{"formula": "ReTiMo₂Te₈", "sg": "No. 25", "xc": "DFT-LDA", "calculated band gap [eV]": 0.0}
{"formula": "ZrCoZn", "sg": "No. 63", "xc": "HISS", "calculated band gap [eV]": 0.0}
{"formula": "Rb₂AuCuSe₂", "sg": "No. 12", "case": "+2% strain along the [001] axis, no transverse cell relaxation", "xc": "HISS", "calculated band gap [eV]": 2.7}
{"formula": "BaV₂O₆", "sg": "No. 55", "case": "constrained to the BaNb₂O₆ lattice", "xc": "HSE06 hybrid DFT", "calculated band gap [eV]": 2.8}
{"formula": "InP", "sg": "P-6m2", "xc": "rMGGAC", "calculated band gap [eV]": 0.0, "lab value": "InP (sphalerite, F-43m): band gap = 1.35 eV (at Γ)"}
{"formula": "ordered In₀.₅Ga₀.₂₅Al₀.₂₅Sb₀.₂₅P₀.₇₅", "sg": "No. 6", "xc": "r²SCAN0", "calculated band gap [eV]": 2.0}
{"formula": "ordered AgAuSe₀.₇₅S₀.₂₅", "sg": "No. 8", "xc": "DFT (PBEsol)", "remark": "doubtful: the gap is so narrow that the bands may be crossed or inverted", "calculated band gap [eV]": 0.0}
{"formula": "ordered Mg₀.₅Cd₀.₅S", "sg": "No. 156", "case": "[11̄00] axis strained uniaxially by -2%", "xc": "RS-DDH", "calculated band gap [eV]": 3.3}
{"formula": "Y₂Sc₂GaN₅", "sg": "No. 71", "xc": "DFT (PBEsol)", "calculated band gap [eV]": 0.4}
{"formula": "Fr5CuO2Po", "sg": "P4/mmm", "case": "+0.5% uniaxial strain along [110]", "xc": "HSE06 hybrid DFT", "calculated band gap [eV]": 1.3}
{"formula": "Ag₂HgGeTe₂S₂", "sg": "No. 5", "xc": "HSE06 hybrid DFT", "calculated band gap [eV]": 0.7}
{"formula": "Pd₂AuIn₄", "sg": "No. 12", "case": "[010]–[001] shear strain: +1.5%", "xc": "HSE06 hybrid DFT", "calculated band gap [eV]": 0.0}
{"formula": "Ir2CoAl3", "sg": "P-3m1", "xc": "HSE06 hybrid DFT", "calculated band gap [eV]": 0.0}
{"formula": "ordered Sc₀.₂₅Ga₀.₂₅Al₀.₅N", "sg": "No. 156", "xc": "r2SCAN meta-GGA", "calculated band gap [eV]": 3.3}
{"formula": "HfTa2Nb3C6", "sg": "P4mm", "xc": "HSE06 hybrid DFT", "calculated band gap [eV]": 0.0}
{"formula": "ordered K₀.₅Na₀.₅CN", "sg": "No. 26", "xc": "GW (G0W0@HSE06)", "calculated band gap [eV]": 9.8}
{"formula": "FeMn₃B₂", "sg": "No. 42", "xc": "HSE12s", "calculated band gap [eV]": 0.0}
{"formula": "HgSc₄As₄Se", "sg": "No. 160", "xc": "r2SCAN meta-GGA", "calculated band gap [eV]": 1.7}
{"formula": "SnPbAuI7", "sg": "P1", "xc": "HSE06 hybrid DFT", "calculated band gap [eV]": 1.4}
{"formula": "MoI₆", "sg": "No. 148", "case": "8 GPa", "xc": "HSE06 hybrid DFT", "calculated band gap [eV]": 0.0}
{"formula": "alpha-PbF2", "sg": "Pnma", "xc": "MN15-L", "calculated band gap [eV]": 4.7, "lab value": "PbF2 (CaF2 type, Fm-3m): band gap = 5.0 eV (approximate)"}
{"formula": "Hf₂ZrS₃Se₃", "sg": "No. 156", "xc": "GLLB-SC", "calculated band gap [eV]": 0.9}
{"formula": "In7PAs6", "sg": "R3m", "xc": "HSE06 hybrid DFT", "calculated band gap [eV]": 0.5}
{"formula": "La₂GaSbTe₆", "sg": "No. 8", "xc": "rVV10", "calculated band gap [eV]": 0.3}
{"formula": "NaRuF₆", "sg": "No. 148", "case": "biaxially strained by -1% in the (0001) plane", "xc": "HSE06 hybrid DFT", "remark": "doubtful: it relaxed to a cell whose proportions differ from the given one's by over 8%", "calculated band gap [eV]": 3.8}
{"formula": "GaAl4N5", "sg": "Immm", "case": "at 6 GPa", "xc": "evGW0@r²SCAN", "calculated band gap [eV]": 5.2}
{"formula": "Rh₂B", "sg": "No. 58", "xc": "r²SCAN+SOC", "calculated band gap [eV]": 0.0}
{"formula": "TiMo₃Ru₄", "sg": "No. 187", "xc": "PBEsol+SOC", "calculated band gap [eV]": 0.0}
{"formula": "ordered Sn₀.₅Ge₂Si₀.₅N₄", "sg": "No. 160", "xc": "GW (G0W0@r²SCAN)", "calculated band gap [eV]": 2.7}
{"formula": "KB₃S₅", "sg": "No. 1", "case": "[010] axis strained uniaxially by -2.4%", "xc": "evGW0@r²SCAN", "calculated band gap [eV]": 4.6}
{"formula": "MgAgCu₂", "sg": "No. 123", "case": "constrained to the MgRhCu₂ lattice", "xc": "TM", "calculated band gap [eV]": 0.0}
{"formula": "Be₂Si₂Bi₃Sb", "sg": "No. 5", "xc": "DFT (PBEsol)", "calculated band gap [eV]": 0.2}